Simulation summary

| formula | space group | case | functional | remark | minimum distance from Au to its nearest neighbors [angstrom] | longest Au–X distance (X = first-shell neighbor) [angstrom] |
|---|---|---|---|---|---|---|
| Au1 O2 Rh1 | No. 166 | shear strain of +5.4% between the [1-100] and [0001] directions | HSE06 | doubtful: two programs disagree under PBEsol | 2.059 | 2.059 |
| VAu4 | C2/m | - | r²SCAN | - | 2.823 | 3.020 |